First-principles data

α-cristobalite silica (+2% (110) biaxial strain, out-of-plane dimension fixed) was studied in HSE06+BSE, where its binding energy of the lowest Q = 0 exciton equals 1.359 eV and its refractive index n at 589 nm with electron-hole interaction equals 1.533. In experiments on unstrained SiO2 (low-cristobalite, P41212), the refractive index is 1.487 (at 589 nm, 298 K, synthetic, mean index, white light, immersion). In experiments on unstrained SiO2 (α-quartz, P3121), the exciton binding energy is 0.6 eV (single crystal, approximate, absorption edge minus first exciton peak). Within DFT-HSE06, SrCu3O4 in P4/mmm is found to have a net magnetization of 0.4 Bohr magnetons per atom. Within HSE06+BSE, BeGeN2 in I-42d (+0.8% biaxial strain in the (001) plane) is found to have a refractive index n at 589 nm with electron-hole interaction of 2.335. Within HSE03, AgCoZnGa in F-43m is found to have a volume of 15 A^3/atom. Within HSE06+D3, As2S2Se in R-3m (in the Sb2S2Se lattice) is found to have a mean nearest-neighbour (NN) spacing of 2.617 Å and a ⟨d⟩ from the As site to its 6 NNs of 2.701 Å. NaTlS2 in R3m was studied in DFT-HSE06, where its calculated E_g^dir equals 1.537 eV. Within DFT-PBEsol, Ba4Sn3GeO12 in P1 is found to have an electron band mass of 0.46 m0. InAl3AsBi3 in Amm2 was studied in BEEF-vdW, where its lowest zone-center optical phonon frequency (negative if imaginary) equals 33.31 1/cm. PdPt3Ag4 in C222 was studied in PET-MAD-S 1.6 (machine-learned potential), where its formation energy equals 0.0 eV per atom. Within TM, HfVS2Se2 in C2/m (remark: doubtful: it includes the strain energy of another functional's geometry) is found to have a formation energy of -1.1 eV per atom. Within DFT-HSE06, Nb2CN in Pmma is found to have a mean density of states in a window of roughly ±0.2 eV centred on E_F of 0.366 states/eV per atom. Within DFT-PBEsol, Sr2AgGa in Fm-3m is found to have a ρ(300 K) of 36 μΩ cm. Within DFT-PBEsol, Sr2Ag2AsPO8 in Amm2 (-1% uniaxial strain along [010]) (remark: without LO-TO splitting) is found to have a highest-frequency Γ mode without LO–TO splitting of 988 1/cm. Within DFT-HSE06, BaV2PdO8 in P-3 (biaxially strained by -2% in the (11-20) plane) is found to have a calculated electronic band gap of 3.3 eV. Within PBEsol+SOC, IrPtO4 in Cmmm is found to have a mean density of states in a window of roughly ±0.4 eV centred on E_F of 0.499 states/eV per atom. Within rVV10+U, RbCrS2 in R3m (biaxially strained by +2% in the (10-10) plane) is found to have a maximum local spin moment of 3.204 Bohr magnetons.